DFT results

According to LDA, the point defect S_{As} (site 3 of 5) in Al₃In₃PAs₅ in #6 (1 in every 10 substituted) has a calculated widest gap near the Fermi level of 0.297 eV and a calculated gap between filled and empty levels of 0.000 eV. At the r²SCAN level, Cu12Al3Sn in P-6m2 (remark: doubtful) shows an energy of mixing from Cu3Sn and Cu3Al in the P63/mmc structure of 17.64 meV/atom. According to LDA, InBiO₃(001) surface in #62 (film 11.2 angstroms in thickness) has an ionization potential of 5.36 eV. At the r²SCAN level, Ta₃Si₂ in #127 shows a volume of 15.7 Å³ per atom. According to LDA, Co2Se2BrCl in P-1 (remark: doubtful: it includes the strain energy of another functional's geometry) has an energy of mixing from CoSeBr and CoSeCl in the C2/m structure of 1.476 meV/atom. At the r²SCAN level, L12 GaFe₃ shows a density of states within about 0.2 eV of the Fermi level of 0.393 states/eV per atom, a mean Fermi velocity of 3.541 10⁵ m/s, a spin polarisation near the Fermi level of -43.65 % and a largest spin moment on one atom of 2.586 μB. When GaFe3 (Fm-3m) is measured, the ordered moment is 1.5 μB (for Fe, 298 K, site A). At the MS-PBEl level, FeLiCs₂Cl₆(110) surface in #225 (film 14.1 angstroms in thickness) (remark: not the ground state) shows an electron affinity of 5.36 eV. At the HSE06 level, GaInNa₂Se₄(100) surface in #82 (film 16.8 angstroms in thickness) shows a surface energy of 0.43 J/m². At the PBEsol level, the (001) surface of TaNb2Ge6 in C222 (6.7 Å film) shows a density of states within about 0.2 eV of the Fermi level of 0.990 states/eV per atom. At the DD-r2SCANH level, PbK₂O₂ in #2 shows a calculated widest gap near the Fermi level of 3.857 eV and a calculated gap between filled and empty levels of 3.857 eV. According to HSE06, the neutral point defect Va_{O} (5-fold site) in ZnCaO₂ in #62 (32-atom supercell) has a calculated widest gap near the Fermi level of 2.752 eV and a calculated gap between filled and empty levels of 2.752 eV. At the MACE-MPA-0 (machine-learned potential) level, the point defect Mo_{Ru} in Pd₇Ru in #225 (1 in every 4 substituted) shows a substitution energy of -0.82 eV. According to SevenNet-0 (machine-learned potential), Ga₄Rh₅Fe in #123 has an energy of formation of -0.60 eV per atom. At the SCAN level, AlYGeO₅ in #55 shows a calculated widest gap near the Fermi level of 4.686 eV and a calculated gap between filled and empty levels of 4.686 eV. According to HSE06, Sn₂Pb₂SSe₃(110) surface in #99 (film 14.9 angstroms in thickness) has a calculated band gap of 0.63 eV. At the r2SCAN+SOC level, PdLa₂Si₃ in #191 shows a density of states within about 0.4 eV of the Fermi level of 0.400 states/eV per atom. According to LDA, the point defect Cl_{I} in ZrIBr₂ in #40 (1 in every 8 substituted) has a density of states within about 0.4 eV of the Fermi level of 0.568 states/eV per atom. According to MACE-MPA-0 (machine-learned potential), the neutral point defect Auᵢ in InAuO₂ in #166 (28-atom supercell, referenced to the pure elements) has a defect formation energy of 2.37 eV. At the r2SCAN+D3(BJ)-ATM level, ScLa₂Te₂S₂(100) surface in #139 (film 11.9 angstroms in thickness) shows a surface energy of 0.65 J/m². According to r²SCAN, Sc₂YN₃(100) surface in #59 (film 8.1 angstroms in thickness) has a mean distance to the nearest neighbour of 2.172 Å, a distance between the film's outermost nuclei of 6.699 Å and a shortest distance between two atoms of 2.070 Å. According to HSE06, the neutral point defect Si_{Ge} (site 4 of 7) in ordered Si₀.₅Ge₀.₅ in #1 (28-atom supercell) has a calculated widest gap near the Fermi level of 1.081 eV and a calculated gap between filled and empty levels of 1.081 eV. In experiments on Si0.5Ge0.5 (alloy, amorphous), the optical gap is 1.45 eV (film, hydrogenated a-Si,Ge:H, about 50 at.% Ge, glow discharge, Tauc plot). At the r²SCAN level, a neutral Pt vacancy in BaPtN in P42/mmc (24-atom cell, from the pure elements) shows a defect formation energy of 2.67 eV. According to HSE06, Hg substituting for Cd in Cu2CdO4 in I41/a (1 in 4) has a calculated widest gap near the Fermi level of 1.761 eV and a calculated gap between filled and empty levels of 1.761 eV. According to r²SCAN, PbGeSi₃ in #44 has a volume of 24.0 Å³ per atom.